With r2SCAN+rVV10, we obtain for a wurtzite Al₀.₆₇Sc₀.₃₃N(0001) film sandwiched between two Mo(110) electrodes under short-circuit boundary conditions (8 cation planes thick, ordered alloy with zigzag chains of the rarer cation, bcc Mo strained to fit the film, abrupt single-domain model, polarized from bottom to top, with one N vacancy in the layer of cation plane 7 from the bottom, one per 83 Å², neutral cell, planes counted from the interface that the polarization points away from) (remark: not checked against measurements) a mean cation Bader charge in cation plane 7 of 2.06 e and a mean cation Bader charge in cation plane 8 of 2.00 e.
With DD-r2SCAN, we obtain for Os on Ge's site in rutile GeO2 (space group P42/mnm) (net spin 3 μB at charge +1 and 2 μB at charge 0) (remark: the spin is unsure; such barriers missed their lab check, and real ones can be far lower) a classical capture barrier from the configuration-coordinate curves (electron capture at charge +1) of 1.32 eV, a Marcus capture barrier (electron capture at charge +1) of 1.29 eV, a classical capture barrier from the configuration-coordinate curves (hole capture at charge 0) of 0.79 eV and a Marcus capture barrier (hole capture at charge 0) of 0.76 eV.
Calculations on an In atom (bonded to 6 O at 2.13 to 2.41 Å) in a-In–Ga–Zn–O with cation ratio In:Ga:Zn = 2:1:3 (pristine, quenched model 6) with r2SCAN with semicore states (remark: such values missed their lab check, which had only other elements; a learned potential made the glass) yield a quadrupole coupling C_Q of ¹¹⁵In of 226 MHz.
Calculations on ZrO₂:La,Cl (antipolar Pbca, La = 6.25% of cations, Cl = 3.12% of anions) (zero external stress, random alloy modelled by one Zr₃₀La₂O₆₂Cl₂ SQS) with r2SCAN+rVV10 yield an effective coordination number of Cl of 3.3 and a mean bond length of Cl of 2.569 Å.
Calculations on the protonolysis reaction Rh(CH₂CHCH₂)(CO)₂(g) + PH₃(g) → Rh(PH₂)(CO)₂(g) + CH₃CHCH₂(g) with transition-state theory with Eckart tunneling on PW6B95-D3(BJ)//ωB97X-D3(BJ) (remark: the same calculation in ωB97M-V missed its lab check on rates) yield a log10 of the rate constant in cm³ molecule⁻¹ s⁻¹ (100 °C, high-pressure limit) of -26.8, a log10 of the rate constant in cm³ molecule⁻¹ s⁻¹ (200 °C, high-pressure limit) of -24.1, a log10 of the rate constant in cm³ molecule⁻¹ s⁻¹ (300 °C, high-pressure limit) of -22.2 and a log10 of the rate constant in cm³ molecule⁻¹ s⁻¹ (400 °C, high-pressure limit) of -20.9.
Calculations on a bilayer of ZrSSe (S-Zr-Se from the bottom) on GaSe sliding from AbbA BaC to AbbA CbA stacking (site order bottom to top, uppercase = anion, coherently strained layers) with r2SCAN+rVV10 (remark: not checked against measurements) yield an interlayer binding energy (in AbbA CbA stacking) of 16.11 meV/Å², a sliding barrier (out of AbbA CbA stacking) of 20.05 meV per unit cell, a sliding barrier per area (out of AbbA CbA stacking) of 1.653 meV/Å² and a sliding barrier (out of AbbA BaC stacking) of 8.36 meV per unit cell.
With HSE06 ΔSCF on r2SCAN+rVV10 geometries, we obtain for a C atom (bonded to 3 H and C; one of 2 alike) of intact adsorbed iPrOH on aminated (001) surface of monoclinic HfO₂ with 3.8 bridging NH₂ and 3.8 bridging OH groups per nm² (surface coverage 0.95 nm⁻²) (remark: its lab check passed, but had no case like this; the surface is metastable, as it has a lower form) a core-level C 1s binding energy (from the vacuum level of the adsorbate-free surface, calibrated to one measured line) of 290.27 eV.
Calculations on one Ar atom in InGaZnO₄ (amorphous) (diffusion bottleneck in a single cell, its center 1.95 Å from the closest atom of the guest-free glass, closest contact d(Ar–O) = 2.51 Å) with r2SCAN on r2SCAN+rVV10 geometries (remark: not checked against measurements; a learned potential made the glass; bonds of the glass change; the gas only turns or shifts at the saddle; the barrier is only a lower bound for its path; a lower path may be missing; the top is approximate, as no saddle converged) yield a barrier to permeation (highest point of the easiest path through the glass, relative to the free gas) of 4.01 eV and a barrier to diffusion (highest point of the easiest path through the glass, relative to the lowest site) of 2.36 eV.
Calculations on WOCl₄* → WOCl₃* + Cl* on O-precovered, Si-terminated tetragonal WSi₂(112) (12.1 O/nm²) (A = 1.24 nm²) with RPBE//rev-vdW-DF2 (remark: this method puts whole depositions too far uphill; the surface itself rearranges; it may split as it lands; the layer rearranges into a higher form than its reference, and a lower one may exist; an adsorbed state may be short-lived; may include a further rebuilding of the surface) yield a reaction energy (each species adsorbed separately) of 1.43 eV.
Calculations on the (S_N–Ca_Al) defect complex in AlN (q = 0) with r2SCAN (remark: such values missed their lab check, which had only other elements) yield an initial-state Al 2p binding-energy shift from the perfect crystal (mean over 3 atoms 2.8 Å from the defect's centre) of 0.35 eV, an initial-state Al 2p binding-energy shift from the perfect crystal (mean over 3 atoms 3.8 Å from the defect's centre) of -0.16 eV and an initial-state Al 2p binding-energy shift from the perfect crystal (one atom 4.2 Å from the defect's centre) of 0.43 eV.
Calculations on a single W atom adsorbed on Ir(110) with PBEsol yield a distance to the nearest Ir atom (at its lowest site) of 2.47 Å, a height above the clean surface's outermost atom (at its lowest site) of 1.22 Å, a Bader charge (at its lowest site) of 0.85 e and a magnitude of its Hirshfeld spin moment (at its lowest site) of 0.00 μB.
Calculations on monolayer H-WTe₂ on a polar α-In₂Se₃-type Ga₂S₃ monolayer (1×1 on 1×1 cells, the polar layer strained to fit, the polar layer's dipole away from H-WTe2, which lies on its sixfold side) with rev-vdW-DF2 (remark: not checked against measurements; rough, as the gap is nearly or fully closed) yield a valence band maximum relative to the vacuum above of -4.937 eV and a conduction band minimum relative to the vacuum above of -4.810 eV.
Calculations on P-4m2 Si₃Ge containing P_Si substitutional defects at 1.9×10²⁰ cm⁻³ (0.521% of all Si sites) (ordered alloy, periodic neutral dopants, site beside 4 Si, r2SCAN lattice of the undoped material, site symmetry -42m, SOC not included) with TASK on r2SCAN geometries (remark: not checked against measurements; another form is close in energy, and other methods may prefer it; the sampled k-points may miss some valleys) yield a Fermi level above the conduction band edge (undoped host with as many electrons in jellium) of 0.269 eV.
With rev-vdW-DF2 on r2SCAN+rVV10 geometries, we obtain for the reaction Si-O + NH3 → Si-NH2 + H-O of one molecule with one Si-O bond in amorphous SiOₓ with x = 1.5 (modelled as Si44O66) (mean over 3 typical bonds) (remark: barely checked against measurements; the glass is a bond-switching model; probably about 0.2 eV too low, to judge by coupled cluster on molecules) a transition-state energy (relative to the free gas and the empty glass) of 1.75 eV.
With r2SCAN, we obtain for As_O in m-ZrO₂ (O site type: 3 × Zr at mean 2.09 Å, spin polarization 1 μB at q = 0 and 0 μB at q = -1) (remark: it has rearranged away from the named sites; one charge is never the lowest (negative U); such values missed their lab check) a relaxation energy (charge 0, from the geometry of charge -1) of 0.83 eV, a Huang Rhys factor (charge 0, from the geometry of charge -1) of 20, an effective phonon energy (charge 0, along the 0/-1 configuration coordinate) of 32 meV, a relaxation energy (charge -1, from the geometry of charge 0) of 0.83 eV, a Huang Rhys factor (charge -1, from the geometry of charge 0) of 20 and an effective phonon energy (charge -1, along the 0/-1 configuration coordinate) of 34 meV.
With r2SCAN+rVV10 on r2SCAN geometries, we obtain for an added Co atom in a-GeSe (averaged over the lowest-energy site in each cell) (remark: not checked against measurements; a learned potential made the glass; charge or spin leaves the guest in some cells; an electronic state is unsure) a transition level above valence band (0/-1) of 0.63 eV.
With HSE06, we obtain for an F-containing As vacancy near the interface of Al₂O₃ on an Ga-terminated GaAs(001) surface (interface 1 (cation-terminated upper (001) face of GaAs under Al₂O₃), 1.7 Å into GaAs) (remark: one site in one model) a net spin moment (charge state +1) of 1 μB, a length of the F atom's shortest bond, to Ga (charge state +1) of 1.949 Å, an intrinsic atomic orbital (IAO) charge of the F atom (charge state +1) of -0.49 e and a largest Hirshfeld spin of one atom, on Ga (charge state +1) of 0.50 μB.
Calculations on interstitial O near the interfaces of Hf₀.₅Zr₀.₅O₂ on an interfacial SiO₂ layer on Si(001) (1.7 Å into the amorphous Hf0.5Zr0.5O2 from interface 2, the first interface of SiO2 with Hf0.5Zr0.5O2, bonded to 1 Si + 1 Zr at charge -2) with HSE06 (remark: one site in one model; the defect moves or rebonds away from this site) yield a net spin moment (charge state -2) of 0.00 μB, a length of the O atom's shortest bond, to Si (charge state -2) of 1.596 Å and an intrinsic atomic orbital (IAO) charge of the O atom (charge state -2) of -0.88 e.
With HSE06 ΔSCF on r2SCAN+rVV10 geometries, we obtain for a C atom (in C2H8NSi; bonded to 3 H and N; one of 2 alike) of reacted SiH3(NMe2) (split into C2H8NSi (on N and Si) and H (on Si)) on β-Si₃N₄ (0001) surface without adsorbates (surface coverage 0.67 nm⁻²) (remark: not checked against measurements; the surface is metastable, as it has a lower form; other products may be lower) a core-level C 1s binding-energy shift (relative to C bonded to 3 H and N in gaseous SiH3(NMe2)) of 0.29 eV.
Calculations on polar orthorhombic (Pca21) HfO₂ with Y on 6.25% of the cation sites and compensating vacancies on 1.56% of the O sites (in-plane cell vectors of the polar phase's (001) plane scaled by +2% biaxial strain, own orientation of lowest energy, one special quasi-random Hf₃₀Y₂O₆₃ cell) with r2SCAN+rVV10 yield a mean Bader charge of Y of 2.24 e, a mean Bader charge of Hf of 2.73 e and a mean Bader charge of O of -1.37 e.
With RPBE//rev-vdW-DF2, we obtain for the reaction HfCp2Cl2* → Hf(cyclo[CCHCHCHCH])CpCl2* + H* on Hf/N-terminated HfN(100) (remark: the barrier may be too low, as DFT didn't follow the whole path) an activation barrier from the adsorbed reactant of 0.71 eV and an energy of the transition state relative to the gas-phase reactant of 0.10 eV.
With HSE06, we obtain for interstitial Al in rock-salt PbSe (space group Fm-3m) (remark: a further charge may be stable; a lower state may be missing; this method missed its lab check) a highest stable charge of 3 e and a lowest stable charge of 0.00 e.
With LAK on r2SCAN geometries, we obtain for an O atom (bonded to 3 Ga; 2.01 Å from the defect) at an O vacancy with one H 2.1 Å away (charge -1; as H on metal; the missing O was bonded to 3 Ga; the metals nearest to the vacant site are Ga at 1.5 Å, Ga at 1.6 Å, Ga at 2.1 Å, Ga at 3.2 Å and Zn at 3.3 Å) in Ga-Zn-O in the amorphous phase (Ga:Zn at. ratio 5:1) (remark: such values missed their lab check; a learned potential made the glass; metals trap two of the electrons) a quadrupole coupling C_Q of ¹⁷O of 2.83 MHz.
Calculations on zinc blende GaN with Li on 2.08% of the cation sites and Hf on 4.17% of the cation sites (stress-free, one quasi-random Ga45Hf2LiN48 cell) with r2SCAN (remark: not checked against measurements) yield an energy relative to the wurtzite phase of 24.8 meV per formula unit.